Calculated properties

Sr2Cu2US5 (space group C2/m) was studied in r2SCAN shifted to the HSE06 gap, where its calculated absorption onset relative to the band gap equals 0.14 eV, its direct absorption onset at α = 10 μm⁻¹ equals 2.67 eV, its absorption coefficient at 589 nm from direct transitions equals 7.9 per μm and its ideal solar cell efficiency for a 0.5 μm thick absorber with direct absorption only equals 24.2 %.
Within r2SCAN+rVV10 shifted to the HSE06 gap, NaLi3Pa2Te6 (space group C2/m) is found to have a calculated absorption onset relative to the band gap of 0.06 eV, a direct absorption onset at α = 10 μm⁻¹ of 2.93 eV, an absorption coefficient at 589 nm from direct transitions of 0.63 per μm and an ideal solar cell efficiency for a 0.5 μm thick absorber with direct absorption only of 25.0 %.
Tl₂OsBr₄F₂ (space group C2/m, monoclinic) was studied in r2SCAN+rVV10 shifted to the HSE06 gap, where its calculated absorption onset relative to the band gap equals 0.07 eV, its direct absorption onset at α = 10 μm⁻¹ equals 2.79 eV, its absorption coefficient at 589 nm from direct transitions equals 1.3 per μm and its ideal solar cell efficiency for a 0.5 μm thick absorber with direct absorption only equals 13.9 %.
Within r2SCAN shifted to the HSE06 gap, Hf₃Sn₂S₈ (space group C2/m, monoclinic) is found to have a calculated absorption onset relative to the band gap of 0.51 eV, a direct absorption onset at α = 10 μm⁻¹ of 2.19 eV, an absorption coefficient at 589 nm from direct transitions of 7.6 per μm and an ideal solar cell efficiency for a 0.5 μm thick absorber with direct absorption only of 18.9 %.
Within r2SCAN+rVV10 shifted to the HSE06 gap, Tl₃AgPu₂Se₆ (space group C2/m, monoclinic) is found to have a calculated absorption onset relative to the band gap of 0.12 eV, a direct absorption onset at α = 10 μm⁻¹ of 0.83 eV, an absorption coefficient at 589 nm from direct transitions of 20 per μm and an ideal solar cell efficiency for a 0.5 μm thick absorber with direct absorption only of 16.2 %.
TlPuCl₅ (space group C2/c, monoclinic) was studied in r2SCAN+rVV10 shifted to the HSE06 gap, where its calculated absorption onset relative to the band gap equals 0.13 eV, its direct absorption onset at α = 10 μm⁻¹ equals 4.66 eV, its absorption coefficient at 589 nm from direct transitions equals 0.00 per μm and its ideal solar cell efficiency for a 0.5 μm thick absorber with direct absorption only equals 14.0 %.
Within r2SCAN+rVV10 shifted to the HSE06 gap, RbZnAlAs₂ (space group Cmme, orthorhombic) is found to have a calculated absorption onset relative to the band gap of 0.80 eV, a direct absorption onset at α = 10 μm⁻¹ of 2.83 eV, an absorption coefficient at 589 nm from direct transitions of 0.24 per μm and an ideal solar cell efficiency for a 0.5 μm thick absorber with direct absorption only of 11.3 %.
Within r2SCAN shifted to the HSE06 gap, MgScInS4 (space group Imma) is found to have a calculated absorption onset relative to the band gap of 0.09 eV, a direct absorption onset at α = 10 μm⁻¹ of 3.53 eV, an absorption coefficient at 589 nm from direct transitions of 1.7 per μm and an ideal solar cell efficiency for a 0.5 μm thick absorber with direct absorption only of 22.0 %.
MnAlSi (space group Pnma, orthorhombic) was studied in r2SCAN shifted to the HSE06 gap, where its calculated absorption onset relative to the band gap equals 0.50 eV, its direct absorption onset at α = 10 μm⁻¹ equals 2.71 eV, its absorption coefficient at 589 nm from direct transitions equals 0.00 per μm and its ideal solar cell efficiency for a 0.5 μm thick absorber with direct absorption only equals 11.1 %.
BaV₈O₂₁ (space group P-1, triclinic) was studied in r2SCAN shifted to the HSE06 gap, where its calculated absorption onset relative to the band gap equals 0.54 eV, its direct absorption onset at α = 10 μm⁻¹ equals 3.70 eV, its absorption coefficient at 589 nm from direct transitions equals 0.00 per μm and its ideal solar cell efficiency for a 0.5 μm thick absorber with direct absorption only equals 4.5 %.
WMo₂Se₆ (space group P3m1, trigonal) was studied in r2SCAN+rVV10 shifted to the HSE06 gap, where its calculated absorption onset relative to the band gap equals 0.36 eV, its direct absorption onset at α = 10 μm⁻¹ equals 2.00 eV, its absorption coefficient at 589 nm from direct transitions equals 13 per μm and its ideal solar cell efficiency for a 0.5 μm thick absorber with direct absorption only equals 21.1 %.
Pb₄Sn₂Ta₂O₁₃ (space group Imm2, orthorhombic) was studied in r2SCAN shifted to the HSE06 gap, where its calculated absorption onset relative to the band gap equals 0.74 eV, its direct absorption onset at α = 10 μm⁻¹ equals 4.08 eV, its absorption coefficient at 589 nm from direct transitions equals 0.00 per μm and its ideal solar cell efficiency for a 0.5 μm thick absorber with direct absorption only equals 2.4 %.
Ba₃NiOs₂O₉ (space group P-3m1, trigonal) was studied in r2SCAN+U shifted to the HSE06 gap, where its calculated absorption onset relative to the band gap equals 0.12 eV, its direct absorption onset at α = 10 μm⁻¹ equals 2.57 eV, its absorption coefficient at 589 nm from direct transitions equals 0.00 per μm and its ideal solar cell efficiency for a 0.5 μm thick absorber with direct absorption only equals 12.0 %.
Within r2SCAN+rVV10 shifted to the HSE06 gap, MgZnTe2 (space group Pmn21) is found to have a calculated absorption onset relative to the band gap of 0.06 eV, a direct absorption onset at α = 10 μm⁻¹ of 3.47 eV, an absorption coefficient at 589 nm from direct transitions of 0.00 per μm and an ideal solar cell efficiency for a 0.5 μm thick absorber with direct absorption only of 7.8 %.
Within r2SCAN shifted to the HSE06 gap, MgSnSe₂ (space group R-3m, rhombohedral) is found to have a calculated absorption onset relative to the band gap of 0.78 eV, a direct absorption onset at α = 10 μm⁻¹ of 2.29 eV, an absorption coefficient at 589 nm from direct transitions of 7.6 per μm and an ideal solar cell efficiency for a 0.5 μm thick absorber with direct absorption only of 15.5 %.
Within r2SCAN+rVV10 shifted to the HSE06 gap, AuCl (space group I4₁/amd, tetragonal) is found to have a calculated absorption onset relative to the band gap of 0.07 eV, a direct absorption onset at α = 10 μm⁻¹ of 3.25 eV, an absorption coefficient at 589 nm from direct transitions of 0.00 per μm and an ideal solar cell efficiency for a 0.5 μm thick absorber with direct absorption only of 17.0 %.
Within r2SCAN shifted to the HSE06 gap, RuGa₃ (space group P4₂/mnm, tetragonal) is found to have a calculated absorption onset relative to the band gap of 0.49 eV, a direct absorption onset at α = 10 μm⁻¹ of 1.61 eV, an absorption coefficient at 589 nm from direct transitions of 12 per μm and an ideal solar cell efficiency for a 0.5 μm thick absorber with direct absorption only of 16.9 %.
PbIn₂F₄ (space group I4/mmm, tetragonal) was studied in r2SCAN+rVV10 shifted to the HSE06 gap, where its calculated absorption onset relative to the band gap equals 1.38 eV, its direct absorption onset at α = 10 μm⁻¹ equals 2.71 eV, its absorption coefficient at 589 nm from direct transitions equals 0.00 per μm and its ideal solar cell efficiency for a 0.5 μm thick absorber with direct absorption only equals 4.1 %.
Within r2SCAN+U shifted to the HSE06 gap, NiCr3(PO4)4 (space group Pm) is found to have a calculated absorption onset relative to the band gap of 0.07 eV, a direct absorption onset at α = 10 μm⁻¹ of 1.46 eV, an absorption coefficient at 589 nm from direct transitions of 8.4 per μm and an ideal solar cell efficiency for a 0.5 μm thick absorber with direct absorption only of 30.8 %.
Sr₂InGaTe₅ (space group Cmc2₁, orthorhombic) was studied in r2SCAN+rVV10 shifted to the HSE06 gap, where its calculated absorption onset relative to the band gap equals 0.21 eV, its direct absorption onset at α = 10 μm⁻¹ equals 1.94 eV, its absorption coefficient at 589 nm from direct transitions equals 14 per μm and its ideal solar cell efficiency for a 0.5 μm thick absorber with direct absorption only equals 25.7 %.
KPuSe₂ (space group R-3m, rhombohedral) was studied in r2SCAN+rVV10 shifted to the HSE06 gap, where its calculated absorption onset relative to the band gap equals 0.77 eV, its direct absorption onset at α = 10 μm⁻¹ equals 2.61 eV, its absorption coefficient at 589 nm from direct transitions equals 0.00 per μm and its ideal solar cell efficiency for a 0.5 μm thick absorber with direct absorption only equals 9.0 %.
Within r2SCAN+U shifted to the HSE06 gap, MgNiPdO₄ (space group Imma, orthorhombic) is found to have a calculated absorption onset relative to the band gap of 0.71 eV, a direct absorption onset at α = 10 μm⁻¹ of 3.13 eV, an absorption coefficient at 589 nm from direct transitions of 0.90 per μm and an ideal solar cell efficiency for a 0.5 μm thick absorber with direct absorption only of 12.2 %.
Pt2SeS3 (space group C2/m) was studied in r2SCAN+rVV10 shifted to the HSE06 gap, where its calculated absorption onset relative to the band gap equals 0.39 eV, its direct absorption onset at α = 10 μm⁻¹ equals 2.18 eV and its ideal solar cell efficiency for a 0.5 μm thick absorber with direct absorption only equals 19.2 %.
Within r2SCAN shifted to the HSE06 gap+SOC, BiMgAtO₆ (space group P312, trigonal) is found to have a calculated absorption onset relative to the band gap of 0.08 eV, a direct absorption onset at α = 10 μm⁻¹ of 1.72 eV, an absorption coefficient at 589 nm from direct transitions of 23 per μm and an ideal solar cell efficiency for a 0.5 μm thick absorber with direct absorption only of 28.4 %.
Within r2SCAN+rVV10 shifted to the HSE06 gap, PuSe₂IBr (space group P-1, triclinic) is found to have a calculated absorption onset relative to the band gap of 0.14 eV, a direct absorption onset at α = 10 μm⁻¹ of 1.25 eV, an absorption coefficient at 589 nm from direct transitions of 8.0 per μm and an ideal solar cell efficiency for a 0.5 μm thick absorber with direct absorption only of 26.6 %.
Within r2SCAN shifted to the HSE06 gap, Rb₂Y₄Cu₄S₉ (space group C2/m, monoclinic) is found to have a calculated absorption onset relative to the band gap of 1.07 eV, a direct absorption onset at α = 10 μm⁻¹ of 3.35 eV, an absorption coefficient at 589 nm from direct transitions of 0.29 per μm and an ideal solar cell efficiency for a 0.5 μm thick absorber with direct absorption only of 8.3 %.
CdMnIn₄Se₈ (space group P-4, tetragonal) was studied in r2SCAN+rVV10 shifted to the HSE06 gap, where its calculated absorption onset relative to the band gap equals 0.05 eV, its direct absorption onset at α = 10 μm⁻¹ equals 2.92 eV, its absorption coefficient at 589 nm from direct transitions equals 2.6 per μm and its ideal solar cell efficiency for a 0.5 μm thick absorber with direct absorption only equals 21.8 %.
Within r2SCAN shifted to the HSE06 gap, RbTiVS₄ (space group Cm, monoclinic) is found to have a calculated absorption onset relative to the band gap of 0.01 eV, a direct absorption onset at α = 10 μm⁻¹ of 1.16 eV, an absorption coefficient at 589 nm from direct transitions of 29 per μm and an ideal solar cell efficiency for a 0.5 μm thick absorber with direct absorption only of 33.1 %.
Cs₃BiPa₂O₉ (space group P-3m1, trigonal) was studied in r2SCAN shifted to the HSE06 gap+SOC, where its calculated absorption onset relative to the band gap equals 0.38 eV, its direct absorption onset at α = 10 μm⁻¹ equals 2.71 eV, its absorption coefficient at 589 nm from direct transitions equals 0.00 per μm and its ideal solar cell efficiency for a 0.5 μm thick absorber with direct absorption only equals 8.2 %.
Within r2SCAN shifted to the HSE06 gap, Ag₂BiO₃ (space group Pnn2, orthorhombic) is found to have a calculated absorption onset relative to the band gap of 0.06 eV, a direct absorption onset at α = 10 μm⁻¹ of 1.88 eV, an absorption coefficient at 589 nm from direct transitions of 30 per μm and an ideal solar cell efficiency for a 0.5 μm thick absorber with direct absorption only of 28.5 %.
Within r2SCAN+rVV10 shifted to the HSE06 gap, KGaTe₂ (space group C2/c, monoclinic) is found to have a calculated absorption onset relative to the band gap of 0.31 eV, a direct absorption onset at α = 10 μm⁻¹ of 2.84 eV, an absorption coefficient at 589 nm from direct transitions of 0.00 per μm and an ideal solar cell efficiency for a 0.5 μm thick absorber with direct absorption only of 12.1 %.
Ba₃Tb₂IrO₉ (space group P-3m1, trigonal) was studied in r2SCAN shifted to the HSE06 gap (remark: 4f levels left out), where its calculated absorption onset relative to the band gap equals 0.25 eV, its direct absorption onset at α = 10 μm⁻¹ equals 2.27 eV, its absorption coefficient at 589 nm from direct transitions equals 0.28 per μm and its ideal solar cell efficiency for a 0.5 μm thick absorber with direct absorption only equals 17.4 %.